DFT results

compound  symmetry  case  theory  remark  result
a-SnO₂:H_i  -  site-averaged  HSE06 (relaxed in HSE06)  a learned potential made the glass; not checked against measurements  minimum single-hop proton migration barrier to another O, q = +1 0.61 eV
CH3CH(CH3)NH adsorbed on Al-terminated Ni2Al3(10-11)  -  -  rev-vdW-DF2  this method missed its lab check  formation energy E_f with respect to gaseous CH₄, NH₃ and H₂ 0.22 eV
monoclinic hafnium(IV) oxide  P2₁/c, No. 14  F on the O site neighboring Sc on the Hf site, defect charge 0, O site with CN = 3, host d(O–Hf) = 2.04–2.14 Å  DFT (r2SCAN)  -  O Bader charge averaged over 2 atoms located 3.2 Å from the center of the defect -1.32 e; atoms-in-molecules (AIM) charge of one oxygen atom 3.3 Å from the defect's center -1.35 e; atoms-in-molecules (AIM) charge of one oxygen atom 3.4 Å from the defect's center -1.35 e; O Bader charge averaged over 3 atoms located 3.6 Å from the center of the defect -1.32 e; atoms-in-molecules (AIM) charge of one oxygen atom 4.8 Å from the defect's center -1.35 e; atoms-in-molecules (AIM) charge of one oxygen atom 5.1 Å from the defect's center -1.34 e
bare Ir(111) surface  -  reaction CoCp2 → Co(C5H5)* + C5H5* (dissociative adsorption), 1.02 nm² surface cell  rev-vdW-DF2//r2SCAN+rVV10  not checked against measurements  reactant adsorption energy (negative if bound) -1.69 eV; reaction energy ΔE, separated reactants → product, at the most favorable site found -3.74 eV
alpha-aluminum(III) oxide  R3̄c, No. 167  Ru on the Al site, charge +2, spin 3/2, about C3 symmetry, nucleus: O with 3 Al at 1.91 to 2.08 Å and 1 Ru at 1.96 Å, 1.96 Å from the atom with the most spin, mean of 3 alike  r2SCAN on HSE06 geometries  -  eQV_zz/h at the ¹⁷O nucleus -3.35 MHz; integrated spin magnetization in the atom's Voronoi volume 0.077 electrons
non-crystalline LaAlO₃  -  reaction La-O + CH3OH → La-OCH3 + H-O of one molecule with one La-O bond, at one 2.79 Å bond chosen for a low-lying TS, where the attacked La has 6 O neighbors and the leaving O has 4 La, at 87°, 127° and 130° to the bond  r2SCAN on r2SCAN+rVV10 geometries  the same calculation in r2SCAN+rVV10 missed its lab check on reaction energies; a learned potential made the glass; other bonds change too; the search is unsure in glasses with a metal; the molecule falls apart with no barrier; the attacked bond doesn't fully break  reaction energy relative to the gas-phase molecule and the pristine glass (negative = exothermic) -0.57 eV
β-Si3N4(0001) with 6.0 NH2 and 6.0 NH per nm²  -  band of the Mo-N stretch of N bonded to C and Mo (mixed with the C-N stretch of N bonded to C and Mo; bend of NH bonded to Mo and Si; one mode per cell) at the reacting site after the step N-H* + Mo(NtBu)2(NMe2)2 → N-Mo(NtBu)2(NMe2)* + HNMe2, 1.5 nm² cell  rev-vdW-DF2  not checked against measurements; the product may have lower forms  integrated IR absorption intensity per cell, polarised along the surface normal 21 km/mol
GaEt3 adsorbed on fluorinated β-Ga2O3(010), with 2.9 terminal F and 8.7 bridging F per nm²  -  coverage 0.73 per nm², intact  ωB97M-V//r2SCAN+rVV10  not checked against measurements; the surface is metastable, as it has a lower form; at best metastable, as a reacted form is lower in r2SCAN+rVV10  ΔE_ads (negative means binding) -1.20 eV
molybdenum  Im3̄m, No. 229  Cl-S complex formed by replacing two Mo atoms with one Cl and one S, 108-atom host supercell  RPBE on rescaled r2SCAN geometries  not checked against measurements; the two sharing one site, which wasn't tried, may be lower; only an order of magnitude, with no vibrational entropy  log10 of the equilibrium association constant K = [XY]/([X][Y]) in dilute solution at 100 °C (pair and free-solute concentrations per host atom) 10.4; log10 of the equilibrium association constant K = [XY]/([X][Y]) in dilute solution at 400 °C (pair and free-solute concentrations per host atom) 5.7
(100)-oriented orthorhombic Hf₀.₅Zr₀.₅O₂ on amorphous SiO₂  -  O atom (bonded to 1 Si at 1.60 Å and 1 Hf at 2.00 Å with an angle of 127°; 2.9 Å from the defect's centre; 1.2 Å into the amorphous SiO2 from the interface) at an O vacancy with added N (charge -1; 0.8 Å into the orthorhombic Hf0.5Zr0.5O2 from the interface) in a stack  PBEsol ΔSCF on HSE06 geometries  atoms' shifts narrowly missed their lab check; one small model of the interface; the alloy is an ordered stand-in; includes this model's interface dipole  O 1s core-level binding-energy shift relative to the mean line inside the defect-free orthorhombic Hf₀.₅Zr₀.₅O₂ -0.17 eV; O 1s shift, initial-state part, relative to the mean line inside the defect-free orthorhombic Hf₀.₅Zr₀.₅O₂ -0.98 eV; core-hole screening contribution to the O 1s BE shift, referenced to the average over interior sites of defect-free o-Hf₀.₅Zr₀.₅O₂ 0.81 eV
layered hexagonal (held flat) Zn0.67Mg0.33O with S on 2.08% of the anion sites  -  stress-free, one quasi-random Zn32Mg16O47S cell  r2SCAN+rVV10  -  effective number of nearest neighbors of S 4.9; average first-shell bond length of S 2.271 Å
intermediate in the aqueous cleavage of the Si-O bond of Si(CH3)(OH)2-OSi(OH)3 (a cluster model of a low-k organosilicate) by water (helped by NH3)  -  3 further explicit waters, etchant at 1 mol/L, associative path; at this point: adduct  ωB97M-V/SMD//B3LYP-D4  -  Wiberg bond index (WBI) for the Si-O bond to the departing group 0.65; IAO atomic charge at the Si centre 1.77 e; intrinsic atomic orbital (IAO) charge of the departing oxygen -1.02 e
Pt(111) biaxially stretched by 3%  -  -  r2SCAN+rVV10  the slab's magnetism may be an artefact  electron work function 5.69 eV
monoclinic ZrO2  P21/c  As on O's site, on the O site with 3 Zr neighbours at a mean 2.09 Å, net spin 0 μB at charge +3 and 1 μB at charge +2, in a metastable form at charge +3  HISS + one-dimensional multiphonon theory with HSE06 coupling  it has rearranged away from the named sites; one charge is never the lowest (negative U); other routes probably dominate; such values missed their lab check badly, and real capture can be far faster  direct nonradiative multiphonon electron capture cross section at T = 300 K, initial charge state +3 1e-18 cm²
Ge on Ga's site near the interface of amorphous Al2O3 on amorphous InGa3Zn2O8  -  0.6 Å into the amorphous InGa3Zn2O8 from interface 1, at a site bonded to 4 O, Fermi level at the VBM of amorphous InGa3Zn2O8, against Ge and α-Ga  hybrid DFT (HSE06)  one site in one model; a hybrid's energy for a metal is a doubtful reference; not checked against measurements  E_form(q = +1) -1.92 eV; E_form(q = 0) 2.24 eV; E_form(q = -1) 5.11 eV
Al(CH3CH(CH2)CH3)2I adsorbed on Al/Cu-terminated η2-CuAl(001) (axes b < c < a)  -  -  rev-vdW-DF2  -  minimum bond length from adsorbed-species aluminum to surface copper 2.36 Å; shortest Al-Al bond length at the adsorbate/surface interface 2.71 Å; minimum bond length from adsorbed-species carbon to surface aluminum 2.15 Å; minimum bond length from adsorbed-species iodine to surface aluminum 2.81 Å; max. Al-C bond length (adsorbate) 2.35 Å; largest C-C bond length inside the adsorbate 1.55 Å